crystal & space group & case & functional & result & measured \\
\hline
O6 Se1 Sr2 Te1 & P21/m, No. 11 & - & hybrid DFT (HSE06) & calculated min. direct gap 4.10 eV & - \\
Al1 Cs1 O7 P2 & P21/c, No. 14 & - & DFT (r2SCAN) & ε_inf 2.62 & - \\
P2 Pd15 & R-3, No. 148 & - & DFT (r2SCAN) & ⟨ε_2^inter⟩ (λ = 800–2500 nm) 47.0; mean absorption cross section per unit volume of a small sphere in water at wavelengths from 700 to 1350 nm 4.1 μm² per μm³; mean absorption cross section per unit volume of a small sphere in water at wavelengths from 400 to 700 nm 17.2 μm² per μm³ & - \\
Ba1 In2 & Imma, No. 74 & - & r2SCAN, from the optical spectrum & intraband plasma frequency 2.19 eV & - \\
Cs2 F6 Sn1 & P-3m1, No. 164 & - & DD-r2SCANH with spin-orbit coupling & excess of the smallest direct bandgap over the fundamental bandgap at the DD-r2SCANH level 0.00 eV & - \\
Li4AuN & R-3m & - & hybrid DFT (HSE06) & calculated min. direct gap 0.55 eV & - \\
RaAg2 & P6/mmm & wavelength: 633, thickness: 10 & r2SCAN, from the optical spectrum & intraband plasma frequency 4.14 eV & - \\
H2 Sn1 Ta3 & R32, No. 155 & - & DFT (r2SCAN) & magnetic moment 0.0 μB per atom & - \\
Br3 Nb1 O1 & P-421m, No. 113 & - & r2SCAN+rVV10 & formation energy -1.6 eV/atom & Br3 Nb1 O1 (phase not stated): formation enthalpy -179.3 kcal/mol (298 K) \\
HfNI & Pmmn & - & r2SCAN+rVV10 & splitting between the top two valence bands at the VBM 0.25 eV; minimum CB to CB+1 separation ΔE_min around the CBM 1.53 eV; minimum splitting between the top two valence bands near the VBM 0.19 eV; mean in-plane effective mass of electrons m_e* 0.30 m_0 & - \\
Ag1 Ce1 Cl6 Cs2 & Fm-3m, No. 225 & - & r2SCAN+rVV10 & cell volume per atom 32 Å³/atom & - \\
Al1 As1 Se1 Zn1 & R3m, No. 160 & - & DFT (r2SCAN) & CBM effective mass 0.15 m_0 & - \\
Au2 Bi1 P2 & Cmcm, No. 63 & - & DFT (r2SCAN) & α_sol (flat surface) 41 %; −ε_1/ε_2 at 633 nm 0.20; spectral reflectance at 633 nm 54 %; visible light transmission (VLT) at 10 nm film thickness 29 %; reflectance contrast between polarisations at 633 nm 9 points; a* − b* -8 & - \\
H1 Na1 Se1 & R3m, No. 160 & temperature: 300, carriers: holes, doping: 19 & DFT (r2SCAN) & POP share of the total hole scattering rate at 300 K (pure crystal) 85 %; inverse hole lifetime due to polar phonons in the impurity-free crystal at 300 K 287.5 per ps; hole deformation potential 0.7 eV; ε_inf specified in the AMSET settings 3.6 & - \\
B6 Th1 & Pm-3m, No. 221 & - & DFT-PBEsol & full-QHA α_V/3 at 300 K (PBEsol) 6.0 ppm/°C; magnitude ratio of negative to positive mode contributions to the CTE at 300 K (PBEsol) 0.0 % & - \\
Al1 Ge1 Te1 & R-3m, No. 166 & - & r2SCAN+rVV10 & calculated band gap E_g 0.9 eV & - \\